native copper oxide modeled as Cu2O(100) with 5.6 bridging OH nm⁻², reaction C6H6N* + H2 → aniline + H* at a full inhibitor layer of aniline (bound by aniline + OH* → C6H6N* + H2O; 4.2 per nm²), 1.43 nm² surface unit cell by rev-vdW-DF2//r2SCAN+rVV10 (remark: r2SCAN+rVV10 missed its lab check on layers' densities and losses) → energy of the adsorbed products relative to the separated reactants 0.42 eV, reaction energy to the fully separated products, referenced to the separated reactants 0.53 eV, by-product desorption energy 0.11 eV
amorphous Si3N4 with 4.3 NH2 and 4.3 NH per nm², Cl atom (bonded to Si) of intact adsorbed SiH2Cl2, coverage 0.86 per nm² by PBEsol ΔSCF on r2SCAN+rVV10 geometries (remark: not checked against measurements; one small patch, and a learned potential made the glass; the surface is metastable, as it has a lower form) → Cl 2p3/2 CLS vs. Si-bonded Cl in gas-phase SiH2Cl2 -2.73 eV
amorphous InGaZnO4 with a low mass density of 5.53 g cm⁻³, O atom (neighbours Zn at 1.97 Å (which has 4 O), In at 2.02 Å (5 O), In at 2.11 Å (5 O); H at 1.98 Å; 1.98 Å from the defect) with the most spin in its sphere at interstitial H (charge 0; as H on metal; nearest metals In at 2.1 Å, In at 2.7 Å, In at 2.8 Å, Zn at 3.0 Å and In at 3.4 Å) by LAK on r2SCAN geometries (remark: a learned potential made the glass; this form is never the stable one in HSE06) → integrated s spin density within the atom's PAW sphere 0.010 electrons, p-electron spin moment of the atom within its PAW sphere 0.284 electrons
CH3 adsorbed on Ir(211) by detailed balance with unit sticking on optB88-vdW//rev-vdW-DF2 (remark: the same calculation in rev-vdW-DF2 missed its lab check on binding energies) → log10 k_des(200 °C) in s⁻¹ -10.4, log10 k_des(300 °C) in s⁻¹ -5.7, log10 k_des(400 °C) in s⁻¹ -2.5
dissociation step *W(OH)F4 → *WF4 + *OH on the (110) facet of W by harmonic transition-state theory on optB88-vdW//rev-vdW-DF2 (remark: the same calculation in rev-vdW-DF2 missed its lab check on barriers) → log10 of the forward rate constant in s⁻¹ at 200 °C 10.7, log10 of the forward rate constant in s⁻¹ at 300 °C 10.9, log10 of the forward rate constant in s⁻¹ at 400 °C 11.1, log10 k_b (s⁻¹ per site, unit coverages) at 300 °C 6.9
amorphous InGaO_x (In/Ga = 1/1), O atom (of a hydroxyl; neighbours Ga at 1.94 Å (which has 4 O), In at 2.15 Å (5 O); H at 0.970 Å; 0.97 Å from the defect) at interstitial H (charge -1; as a hydroxyl; nearest metals Ga at 2.4 Å, In at 2.6 Å, Ga at 2.9 Å, Ga at 3.0 Å and Ga at 3.1 Å) by HSE06 ΔSCF on r2SCAN geometries (remark: a learned potential made the glass; metals trap two of the electrons, and in HSE06 such forms are almost never as stable as charge +1; includes a lasting rearrangement of the glass; without the cell's charged background, about 0.2 eV higher per unit of positive charge) → O 1s binding energy relative to the average for oxygen in the defect-free film 1.49 eV
amorphous indium zinc oxide (2:1 In:Zn) with one O replaced by N, q = -1, nitride configuration, d(N–Zn) = 2.02 Å, d(N–In) = 2.11, 2.12, 2.16 Å by r2SCAN meta-GGA (remark: a learned potential made the glass; in a larger cell the conduction band may take its electrons) → ω_max of the defect (harmonic, host fixed) 640 cm⁻¹, q_Bader of that N -1.50 e
bare Mo(110), reaction CHO2* → CHO* + O* at a full inhibitor layer of HCOOH (bound by HCOOH → CHO2* + ½ H2; 7.2 per nm²), 1.54 nm² cell by transition-state theory on rev-vdW-DF2//r2SCAN+rVV10 (remark: r2SCAN+rVV10 missed its lab check on layers' densities and losses; the product can fall back, so it assumes a further step that takes 1 s; the products may lie far above their lowest places; with estimated vibrations) → log10 of the net turnover frequency in s⁻¹ at 150 °C, neglecting competing reactions -17.7, log10 of the net turnover frequency in s⁻¹ at 250 °C, neglecting competing reactions -14.4, log10 of the net turnover frequency in s⁻¹ at 350 °C, neglecting competing reactions -12.2, log10 of the net turnover frequency in s⁻¹ at 450 °C, neglecting competing reactions -10.5
clean (100) surface of TiN, (2,4-dimethylpentadienyl)(ethylcyclopentadienyl)ruthenium adsorbed, 1.16 nm² surface unit cell by RPBE//r2SCAN+rVV10 (remark: not checked against measurements; its electronic state is in doubt) → adsorption energy for molecular (undissociated) adsorption, negative if favourable 0.57 eV
Ti in place of one Al atom 1.1 Å below the Al-terminated Al3Ta(110) surface by BEEF-vdW on rescaled rev-vdW-DF2 geometries (remark: the same calculation in rev-vdW-DF2 missed its lab check on pure metals) → formation energy of substitutional Ti on the Al site (referenced to the elemental solids) 0.34 eV, segregation energy E_seg with respect to the same type of site at a depth of 4.0 Å (negative if this site is favoured) 0.04 eV
N on O's site in a stack of amorphous HfO2 and amorphous SiO2 between TiN(001) electrodes with 1.7 more O per nm², interface 2 (electrode/a-SiO2), 2.1 Å from the electrode's outer plane, site bound to 1 Si + 1 Ti, 8.6×10¹³ /cm² by DFT (PBEsol) (remark: one site in one model) → change in the electrode's Bader electron count caused by the defect -0.19, Q_Bader(N) -1.60 e
NbO in Pm-3m by RPBE//rev-vdW-DF2 (remark: not checked against measurements; has imaginary modes) → heat of formation at 298 K from solid niobium and O2 gas at 1 bar, with harmonic phonons -1.842 eV/atom
V_O near the Al2O3/Al0.25Ga0.75N(0001) interface, a-Al2O3/Al0.25Ga0.75N(000-1) N-face, interface 2, 1.7 Å into the a-Al2O3, site bonded to 3 Al by TASK (remark: one site in one model; the defect moves or rebonds away from this site; a lower structure may be missing; the same calculation in HSE06 missed its lab check) → E_t − E_v (+2/0), Al0.25Ga0.75N 2.09 eV
alpha-Al2O3, phosphorus interstitial, in the lowest-lying minimum on its diffusion path by DFT (PBEsol) (remark: a rival form or path lies close; not checked against measurements) → minimum eigenvalue of the elastic dipole tensor P(q = -1), electron chemical potential at the VBM (positive for a defect that expands the host) 15.1 eV, elastic dipole P_mid (intermediate eigenvalue, positive for outward expansion of the crystal), charge -1, E_F = VBM 42.6 eV, largest principal value of the elastic dipole tensor in charge state -1 with the Fermi level at the VBM (positive for lattice expansion) 51.3 eV
Gd-doped, O-deficient tetragonal HfO2 (P42/nmc) with Gd on 12.5% of cation sites and compensating vacancies on 3.12% of O sites, +2% biaxial strain relative to the polar phase's (001) plane, lowest-energy orientation for this phase, one Hf28Gd4O62 SQS cell by DFT (PBEsol) (remark: not checked against measurements; the tetragonal cell is distorted, and is tetragonal only on average) → mean electronic dielectric constant 4.91
gaseous WFCl5, name: pentachlorofluorotungsten by ωB97X-D3(BJ) → max. bond angle Cl-W-F 180 deg